Calculated properties

an α-In2Se3-type monolayer of Al2SeTe2 (Se-Al-Te-Al-Te from the bottom), the polar form is the one with its fourfold metal below, in a form with sixfold metals and the middle anion centred (AbCaB), on its own relaxed lattice
functional: r²SCAN
remark: not checked against measurements
relative energy (polar phase set to zero): 234.02 meV per 5-atom cell

an α-In2Se3-type monolayer of In2SeTe2 (Se-In-Te-In-Te from the bottom), the polar form is the one with its fourfold metal below, in a form that is polar, but stacked as AbBaC, on its own relaxed lattice
functional: GGA-PBEsol
remark: not checked against measurements; rough, as the gap is nearly or fully closed; the gap closes away from the polar form, so it's sensitive to the k-mesh
relative energy (polar phase set to zero): 5.90 meV per 5-atom cell

an α-In2Se3-type monolayer of Ga2Se2Te (Se-Ga-Te-Ga-Se from the bottom), in a form that is polar, but stacked as AbBaC, on the polar form's lattice
functional: GGA-PBEsol
remark: not checked against measurements; rough, as the gap is nearly or fully closed; the gap closes away from the polar form, so it's sensitive to the k-mesh; the polar form is unstable
relative energy (polar phase set to zero): 0.83 meV per 5-atom cell

an α-In2Se3-type monolayer of GaInS2Se (S-Ga-Se-In-S from the bottom), the polar form is the one with its fourfold metal below, in a form that is polar, but stacked as AbBaC, on its own relaxed lattice
functional: LDA
remark: not checked against measurements
relative energy (polar phase set to zero): 0.49 meV per 5-atom cell